Pb<sub>2</sub>Fe<sub>2</sub>OS<sub>2</sub>F<sub>2</sub> [I4/mmm, no. 139], -3% isotropic strain within the (001) plane by PBEsol+SOC -> net spin moment 0.8 Bohr magnetons per atom
Sr<sub>2</sub>CoZnO<sub>2</sub>Se<sub>2</sub> [P3m1, no. 156], uniaxially strained by -1% along [11-20] by LDA+U (remark: not the ground state) -> net spin moment 0.4 Bohr magnetons per atom
CsInBr<sub>2</sub> [R-3m, no. 166], +0.75% isotropic strain within the (0001) plane by CHGNet 0.3.0 (machine-learned potential) -> average volume per atom 44 Å3/atom
SrSnSSe [P4/mmm, no. 123] by MS0 (remark: doubtful: the gap is so narrow that the bands may be crossed or inverted) -> calculated minimum vertical band gap 0.133 eV
SrGdO4 [Cm] by HSE06 -> average volume per atom 16 Å3/atom
Ti<sub>2</sub>CoIr<sub>2</sub>CuGa<sub>2</sub> [P-4m2, no. 115] by PBEsol+DMFT -> calculated band-gap energy 0.0 eV
KNaO6At2 [R3] by r²SCAN -> lowest optical phonon frequency at Γ (imaginary shown as negative) 79.18 cm^-1, average high-frequency dielectric constant 4.840, polarization-averaged long-wavelength refractive index 2.200, extraordinary minus ordinary refractive index -0.084
Lu<sub>4</sub>N<sub>3</sub> [I4/mmm, no. 139] by SevenNet-0 (machine-learned potential) -> B<sub>0</sub> 148 GPa
WHf<sub>3</sub>Se<sub>8</sub> [P-6m2, no. 187] by rVV10 (remark: without LO-TO splitting) -> highest Γ-point phonon frequency 244 cm^-1
RbCd5 [P6/mmm] by HSE06 (remark: doubtful: it includes the strain energy of another functional's geometry) -> formation energy 0.0 eV per atom
Co<sub>2</sub>HfSi<sub>2</sub> [I4/mmm, no. 139], +2% (110) biaxial strain, out-of-plane dimension fixed by r²SCAN -> mean NN distance 2.371 Å, minimum first-shell distance around Hf 2.873 Å, maximum distance from Hf to its first-shell neighbors 3.070 Å
Sc<sub>2</sub>In<sub>2</sub>C [R-3m, no. 166] by MACE-MPA-0 (machine-learned potential) (remark: without LO-TO splitting) -> highest Γ-point phonon frequency 404 cm^-1
HfZrW2Ge2 [I4mm] by MS0 (remark: doubtful: it includes the strain energy of another functional's geometry) -> formation energy -0.5 eV per atom
MoNiGa [P-62m, no. 189] by PBEsol (remark: without LO-TO splitting) -> highest Γ-point phonon frequency 254 cm^-1
SnZn<sub>4</sub>Se<sub>5</sub> [Imm2, no. 44], -0.5% isotropic strain within the (001) plane by r²SCAN (remark: without LO-TO splitting) -> highest Γ-point phonon frequency 224 cm^-1
NiRhAl3 [Cmcm] by HSE06 -> density of states N(E) averaged over approximately E<sub>F</sub> ± 0.4 eV 0.259 states/eV per atom, shear modulus (VRH average) 48.80 GPa, isotropic Young's modulus in the Voigt–Reuss–Hill (VRH) scheme 133.2 GPa, highest zone-center phonon frequency of the computed cell 396.2 cm^-1, ΔH<sub>mix</sub> relative to Ni<sub>2</sub>Al<sub>3</sub> (I4/mmm) and Rh<sub>2</sub>Al<sub>3</sub> (I4/mmm) 11.15 meV/atom, Hill-averaged Poisson ratio 0.365